Simulation summary

We ran r2SCAN on r2SCAN+rVV10 geometries on an O atom (in a molecule with no bond to the surface; bonded to C; accepting 2 H bonds from O) of intact adsorbed acetone on am-SiO2 with a surface OH concentration of 4.1 per nm² (surface coverage 0.69 nm⁻²) (remark: one small patch, and a learned potential made the glass; the surface is metastable, as it has a lower form; at best metastable, as a reacted form is lower) and found that its ground-state Bader charge of O is -1.20 e, its Q_Bader of O (final state, incl. core-hole charge) is -0.69 e and its Bader electrons gained by the adsorbate upon core-hole creation (overestimates the charge transfer) is 0.10. When a surface O atom (bonded to H and 2 Hf, and to Hf of the adsorbate; 0.2 Å above the adsorbate-free surface's top heavy atom) beside the adsorbed product of the step O-Hf(NEtMe)3* + H2O → O-Hf(NEtMe)2(OH)* + HNEtMe (earlier: Hf(NEtMe)4 binds at O-H and loses NEtMe as HNEtMe) on hydroxylated monoclinic HfO2 (001) facet with 7.6 μ-OH groups per nm² (surface coverage 0.95 nm⁻²) is calculated with r2SCAN on r2SCAN+rVV10 geometries (remark: the product may have lower forms), the ground-state Bader charge of O is -1.37 e and the Q_Bader of O (final state, incl. core-hole charge) is -0.86 e. When a surface O atom (bonded to H and 2 Al; donating an H bond to O; 2.5 Å below the adsorbate-free surface's top heavy atom) beside intact adsorbed TiBr4 on am-Al2O3 with a surface OH concentration of 7.2 per nm² (surface coverage 0.90 nm⁻²) is calculated with r2SCAN on r2SCAN+rVV10 geometries (remark: one small patch, and a learned potential made the glass; the surface is metastable, as it has a lower form; partly dissociated, with a bond stretched by over 18%; a bond of the surface opens), the ground-state Bader charge of O is -1.57 e and the Q_Bader of O (final state, incl. core-hole charge) is -0.92 e.